First-principles data

F7N3Ni2O3 (space group Cm, No. 8) | HSE06 hybrid DFT | theoretical Eg^dir 2.56 eV
FeMoO3 (space group C2/m, No. 12) | HSE06 hybrid DFT | theoretical Eg^dir 1.26 eV | ρ 5.86 g/cm^3
LaO6Ti3 (space group C2/m, No. 12) | r2SCAN+U | theoretical Eg^dir 1.21 eV
Fe3Li2N3 (space group P1, No. 1) | r2SCAN meta-GGA | theoretical Eg^dir 0.40 eV